Simulation summary

Within r²SCAN+rVV10, C₁₃H₁₀BrNO (P1̄) is found to have a volume of 10.0 Å³/atom. BaCaAu₂As₂ (P3̄m1) was studied in r2SCAN, where its shear modulus μ equals 34.6 GPa, its Young modulus equals 87.9 GPa, its Poisson ratio (ν) equals 0.27, its density equals 8.06 g cm⁻³, its bulk modulus equals 59.4 GPa and its universal elastic anisotropy index equals 0.77. Nb2Mn3Si (P63/mmc) was studied in r2SCAN, where its average Bader charge of Nb equals 0.83 e, its average Bader charge of Mn equals -0.26 e and its average Bader charge of Si equals -0.87 e. Within r2SCAN, LaMgCu₂Zn (I4̄m2) is found to have an elastic tensor component C11 of 80.5 GPa, an elastic tensor component C12 of 61.0 GPa, an elastic tensor component C13 of 59.8 GPa, an elastic tensor component C33 of 100 GPa, an elastic tensor component C44 of 32.0 GPa and an elastic tensor component C66 of 21.5 GPa.